| compound | space group | system | theory | result | expt. |
|---|---|---|---|---|---|
| C40 TiSi2(10-10) | - | - | r2SCAN | E_vac − E_F 3.8 eV | TiSi2 (Fddd): work function 3.95 eV |
| AgBaSeF | P4/nmm | - | HSE06+D3 | formation energy per atom -2.3 eV atom⁻¹ | - |
| LaGeSbO6 | P312 | - | r2SCAN | r2SCAN-BTE phonon thermal conductivity at 300 K, maximised over all directions 10.05 W/m·K | - |
| indium selenide In2Se5 | C2/m | - | r2SCAN with independent particles and HSE06's gap | polarization anisotropy of the absorption onset 0.31 eV; independent-particle electronic dielectric constant 10.37; theoretical maximum solar cell efficiency for a film 500 nm thick 20.7 %; absorption coefficient at 589 nm 5.36 per μm | - |
| ordered Rb0.5Na0.5TaO3 | Amm2 | - | r2SCAN+rVV10 | magnetic moment per atom 0.0 Bohr magnetons per atom | - |
| MgAl2O4 spinel | Fd-3m | temperature: 300 | PBEsol | lattice thermal conductivity along the most conductive direction at 300 K from the Boltzmann transport equation with PBEsol 33.19 W/m·K; orientation-averaged κ_ph at 300 K with all elements monoisotopic, from PBEsol Boltzmann transport 33.65 W/m·K; PBEsol-BTE ratio of four-phonon to total scattering for heat-transporting modes at T = 300 K 2.8 %; phonon mean free path at 50% cumulative lattice thermal conductivity at 300 K (BTE, PBEsol) 84.6 nm; phonon thermal conductivity in the a direction at 300 K from the BTE with PBEsol force constants 33.19 W/m·K; lattice thermal conductivity along the b axis at 300 K from the Boltzmann transport equation with PBEsol 33.19 W/m·K | thermal conductivity 14.6 W/(m K) (spinel, 298 K) |
| ordered Zr0.25Ti0.75N | Cmmm | - | r2SCAN | electron-phonon resistivity at 300 K along the direction of highest conductivity 20.75 μΩ-cm | - |
| Zn2SiTe4 | I-42m | - | a fit to the RPA's screening (on r2SCAN's bands) | screening parameter 1.16 Å⁻¹ | - |